First-principles data

GGA-PBEsol predicts that AlGa5In2P8 [P3m1] has a computed bandgap of 0.67 eV.
HSE06 predicts that ZnBeTe2 [P3m1] (-1.5% biaxial strain parallel to (0001)) has a computed bandgap of 2.43 eV.